Simulation summary

When (111) cleavage through a layer of substitutional As on Ir sites in iridium (Fm-3m) (3.91 As per nm² or 1 per 4 primitive cells of the plane, neutral cell, cut between atomic planes 2.22 Å apart) is calculated with DFT-r2SCAN (remark: not checked against measurements), the relaxed W_sep (total for the two surfaces) is 3.89 J/m².